Al3GaO6 (space group R-3) (uniaxial strain ∥ [11-20]: -1%) was studied in GGA-PBEsol (remark: doubtful), where its hole mass (harmonic mean over directions) equals 1.897 m_e.
Within GGA-PBE, NbKSe3 (space group R3m) is found to have a formation energy of -0.80 eV per atom.
Within rev-vdW-DF2, Ga2Se2Te (space group R-3m) is found to have a density of 5.935 g/cm³, a mean distance to the nearest neighbour of 2.616 Å, a lattice constant a of 3.804 Å, a lattice constant c of 28.46 Å and a mean distance from the Ga site to its 6 nearest neighbours of 2.757 Å.
Within GGA-PBE, GaSc2YN4 (space group P4/mmm) ((001) in-plane biaxial strain of -1.5%) is found to have an energy relative to the unstrained cell of 5.656 meV/atom and a mean in-plane stress, positive in tension of -5.031 GPa.
Within MACE-MPA-0 (machine-learned potential), Al2NiNb (space group I-4m2) ((001) in-plane biaxial strain of -1.5%) is found to have a volume of 14.7 Å³ per atom.
FeCo2Pd (space group P4mm) was studied in GGA-PBE, where its magnetic moment equals 1.66 μB per atom.
ScSi2NbO8 (space group I-4m2) was studied in MACE-MPA-0 (machine-learned potential), where its bulk modulus equals 199 GPa.
Mn3Li2SbO8 (space group P31c) was studied in PBE+U, where its volume equals 10.9 Å³ per atom.